First-principles data

Within r²SCAN+rVV10, a Cl atom (in ClMoO2; bonded to Mo) of the adsorbed product of the step O-H* + MoO2Cl2 → O-MoO2Cl* + HCl on Ge(100)-(2×1):H,OH with one of each on every dimer and all OH along the same edge of the row (coverage 0.78 per nm²) (remark: the product may have lower forms) is found to have a bond length Cl-Mo of 2.30 Å and a height above the adsorbate-free surface's top heavy atom of 2.6 Å.
Within r²SCAN on HSE06 geometries, the B$_\text{Si}$–H$_\text{i}$ center in disilicon dinitride oxide [Cmc2$_{1}$] (charge +1, spin 1/2, about C1 symmetry, nucleus: Si with 1 O at 1.61 Å and 3 N at 1.70 to 1.82 Å, 1.82 Å from the atom with the most spin) (remark: the isotropic part lacks core polarization) is found to have an isotropic ²⁹Si hyperfine coupling a of 23.2 MHz and an axial ²⁹Si hyperfine coupling b (A∥ = a + 2b) of 0.40 MHz.
the gas-phase reaction SiI3OH → SiI2O + HI was studied in transition-state theory on CCSD(T)//PBE0-D3(BJ) with Lindemann falloff (remark: the same calculation in ωB97M-V missed its lab check on main-group rates; the saddle lies below the separated products), where its log10 of the rate constant in s⁻¹ (300 °C, in 100 Pa of N2) equals -7.5.
Within HSE06 on r²SCAN geometries, an O atom (bonded to 3 Ga at 1.83 to 1.98 Å) in amorphous Ga2O3 (defect-free, quenched sample 2) (remark: such values missed their lab check; a learned potential made the glass) is found to have a quadrupole coupling C_Q of ¹⁷O of 5.27 MHz.
The N$_\text{O}$–F$_\text{i}$ center in monoclinic hafnia (charge -1, spin 1/2, on the O site with 3 Hf at a mean 2.08 Å, about C1 symmetry, nucleus: Hf with 6 O at 2.04 to 2.27 Å and 1 N at 2.15 Å, 2.15 Å from the atom with the most spin) was studied in HSE (remark: this charge is never the stable one), where its net spin on the atom (in its Voronoi cell) equals -0.007 electrons, its net s spin on the atom (in its PAW sphere) equals -0.001 electrons, its net p spin on the atom (in its PAW sphere) equals -0.001 electrons and its net d spin on the atom (in its PAW sphere) equals -0.010 electrons.
A Ga atom (bonded to 4 O; 3.94 Å from the defect) at interstitial H (charge -1; as H on metal; nearest metals Ga at 1.8 Å, In at 2.0 Å, Zn at 2.5 Å, In at 3.1 Å and Ga at 3.2 Å) in In-Ga-Zn oxide (amorphous, 2:1:1 metal atomic ratio) was studied in r²SCAN (remark: not checked against measurements; a learned potential made the glass; usually not the lowest form at this charge; without the cell's charged background, about 0.2 eV higher per unit of positive charge; with the core hole its sign may differ), where its initial-state Ga 1s binding-energy shift (relative to its element's mean in the defect-free film) equals -0.24 eV and its initial-state Ga 1s binding-energy shift (relative to the same atom without the defect) equals 0.07 eV.
Within rev-vdW-DF2, the TS geometry for migration of atomic carbon into W(110) (1.8 C atoms/nm², between its most stable site on the surface and that up to 2.15 Å deep) is found to have a vibrational frequency of C in the fixed host (lower of two modes across the path) of 605 cm⁻¹ and a vibrational frequency of C in the fixed host (higher of two modes across the path) of 695 cm⁻¹.
an extra Ru atom in PSG with P:Si = 1:8 (charge +1, mean over cells) was studied in r²SCAN (remark: the glass is a bond-switching model), where its Bader charge of Ru (at the start of migration) equals 0.80 e, its net spin moment (at the start of migration) equals 3 μB, its distance from Ru to its nearest atom (at the start of migration) equals 2.16 Å and its strain energy of the glass (at the start of migration) equals 0.36 eV.
Within r²SCAN, an O atom (bonded to 3 In and 1 Ga; 3.98 Å from the defect) at interstitial H (charge -1; as a hydroxyl; nearest metals Ga at 2.4 Å, In at 2.6 Å, In at 2.7 Å, Zn at 3.3 Å and In at 3.6 Å) in In-Ga-Zn oxide (amorphous, 3:1:2 metal atomic ratio) (remark: such values missed their lab check; a learned potential made the glass; it may ionize in a larger cell; metals trap two of the electrons, and in HSE06 such forms are almost never as stable as charge +1) is found to have a quadrupole coupling C_Q of ¹⁷O of 2.59 MHz and a field-gradient asymmetry η of 0.57.
Within HISS, the As$_\text{Si}$–H$_\text{i}$ center in α-quartz silicon dioxide (net spin 1 μB at charge -1 and 0 μB at charge -2, in a metastable form at charge -1) (remark: one charge is never the lowest (negative U); the pair isn't bound at some charges; one vibration describes it poorly; such values missed their lab check) is found to have a Huang Rhys factor (charge -1, from the geometry of charge -2) of 58, an effective phonon energy (charge -1, along the -1/-2 configuration coordinate) of 32 meV, a Huang Rhys factor (charge -2, from the geometry of charge -1) of 83, an effective phonon energy (charge -2, along the -1/-2 configuration coordinate) of 22 meV and an emission width at 0 K (hole capture at charge -2) of 0.62 eV.
Within optB88-vdW//rev-vdW-DF2, the elementary step SiHI$_{3}$* + * → SiHI$_{2}$* + I* on NbSi$_{2}$(10$\bar{1}$2) with Si termination (remark: the same calculation in rev-vdW-DF2 missed its lab check; an adsorbate has partly split; the barrier may be too low, as DFT didn't follow the whole path) is found to have an activation barrier from the adsorbed reactant of 0.08 eV.
the gas-phase reaction cyclo[CH2CH2CH2CH2CH2CH2] → cyclo[CH2CH2CH2CH2CH2CH] + H was studied in r²SCAN-D4//PBE0-D3(BJ), where its reaction enthalpy at 298 K equals 388.3 kJ/mol.
An O atom (neighbours Zn at 1.96 Å (which has 5 O), In at 2.11 Å (6 O), In at 2.13 Å (3 O); 3.06 Å from the defect) at an O vacancy holding one H (charge -1; as H on metal; the missing O was bonded to 3 In and 1 Zn; nearest metals In at 1.7 Å, In at 2.0 Å, In at 2.3 Å, In at 3.5 Å and In at 3.9 Å) in In-Ga-Zn oxide (amorphous, 10:1:1 metal atomic ratio) was studied in r²SCAN ΔSCF (remark: not checked against measurements; a learned potential made the glass; it may ionize in a larger cell; metals trap two of the electrons, and in HSE06 such forms are almost never as stable as charge +1; without the cell's charged background, about 0.2 eV higher per unit of positive charge), where its core-level O 1s binding-energy shift (relative to its element's mean in the defect-free film) equals -0.32 eV.
the second transition state in the aqueous cleavage of the Si-O bond of SiF3-OSi(NH2)3 (a cluster model of silicon oxynitride) by water (helped by H3PO4) (3 further explicit waters, etchant at 1 mol/L, associative path; at this point: Si-O forms) was studied in B3LYP-D4/C-PCM, where its Si-O distance (bond to the leaving group) equals 1.650 Å, its magnitude of the imaginary frequency equals 62 cm-1, its Si-O distance (forming bond) equals 3.104 Å and its angle between the forming bond and the bond to the leaving group equals 74 degrees.
near-surface H out-diffusion in Mo(110) (the most weakly bound atom of an adsorbed layer of 14.3 H atoms/nm² (8 per cell), with the others left on the surface, from its most stable site up to 2.15 Å deep to that on the surface, no tunneling) was studied in RPBE + harmonic transition-state theory on rescaled rev-vdW-DF2 geometries and vibrations (remark: not checked against measurements; rough, as the saddle is mainly a motion of other atoms; the saddle leads to a state with another adatom moved), where its log10 of the rate constant in s⁻¹ (200 °C) equals 12.8, its log10 of the rate constant in s⁻¹ (300 °C) equals 12.9 and its log10 of the rate constant in s⁻¹ (400 °C) equals 13.0.
the gas-phase reaction BH2I → BHI + H was studied in a collision-limit estimate on ωB97M(2)//PBE0-D3(BJ) (remark: not checked against measurements), where its log10 of an upper bound on the high-pressure rate constant in s⁻¹ (200 °C) equals -31.2, its log10 of an upper bound on the high-pressure rate constant in s⁻¹ (300 °C) equals -22.7 and its log10 of an upper bound on the high-pressure rate constant in s⁻¹ (400 °C) equals -16.8.
Within rev-vdW-DF2, the reaction Cu(dmap)2* + H* → Cu(dmap)* + Hdmap* on Cu(111) (Hdmap: 1-dimethylamino-2-propanol, dmap: 1-dimethylamino-2-propoxide) (remark: the saddle is only one stage's, and another may be higher; DFT didn't follow the whole path) is found to have a Cu-O distance in the transition state (breaking bond) of 1.95 Å, a O-H distance in the transition state (forming bond) of 1.49 Å, a magnitude of the transition state's imaginary frequency (rigid slab) of 1057 cm-1, a net Bader charge on the adsorbate in the transition state of -0.32 e and a zero-point correction to the forward barrier of -0.08 eV.
gaseous Si(nPr)Cl3 (name: trichloro(propyl)silane) was studied in ωB97M-V//ωB97X-D3(BJ), where its C 2p share of the orbital emptied by vertical ionization equals 50 %, its Cl 3p share of the orbital emptied by vertical ionization equals 36 %, its H 1s share of the orbital emptied by vertical ionization equals 6 % and its root-mean-square radius of the orbital emptied by vertical ionization equals 2.3 Å.
Within harmonic transition-state theory on RPBE//rev-vdW-DF2, the reaction cyclo[CCH2CH2CHCHCH2CH2CH]* → cyclo[CCH2CH2CCHCH2CH2CH]* + H* on Ir(211) is found to have a log10 of the forward rate constant in s⁻¹ (200 °C) of 9.7, a log10 of the forward rate constant in s⁻¹ (300 °C) of 10.2, a log10 of the forward rate constant in s⁻¹ (400 °C) of 10.6 and a log10 of the backward rate constant in s⁻¹ (300 °C, per site at unit coverages) of 7.4.
AlH$_{2}$* on Al/Ir-terminated IrAl(110) was studied in rev-vdW-DF2 (remark: this method missed its lab check; a bond is so stretched that an adsorbate may be little more than its pieces), where its formation energy (against Al(s) and H2(g)) equals -1.94 eV.
MoCl$_{5}$ on a Si(100)-(2×1) slab whose dimers each hold one OH and one H, with all OH on the same side of the row (coverage 0.85 per nm², intact) was studied in RPBE-D3//r²SCAN+rVV10 (remark: not checked against measurements; the gap nearly closes, so it's sensitive to the cell and method), where its adsorption energy (negative if bound) equals -1.14 eV.
Within PBE0-D3(BJ) on r²SCAN+rVV10 geometries, one NO molecule in a-Si:H with 10 at.% H (H$_{12}$Si$_{108}$ model) (at one cell's lowest site, centred 2.22 Å from the nearest atom of the undisturbed glass, closest contact N to H 2.40 Å) (remark: not checked against measurements; a learned potential made the glass; the search can miss sites where the gas takes an electron or reacts; for the intact gas, which may also react with the glass) is found to have a solution energy (from the free gas, negative if bound) of -0.02 eV.
CH$_{2}$NC* dissociation to CHNC* + H* at the (111) surface of nickel was studied in RPBE//rev-vdW-DF2 (remark: not checked against measurements), where its reaction energy (each species adsorbed separately) equals 0.62 eV.
Within ωB97M-V//ωB97X-D3(BJ), dissociative electron ionisation of an isolated HfS molecule into Hf⁺, neutral S and 2 outgoing electrons (remark: not checked against measurements; includes a large, rough spin-orbit shift; spin-contaminated; an atom's spin-orbit lowering may be too small) is found to have a thermochemical threshold energy at 0 K of 12.33 eV.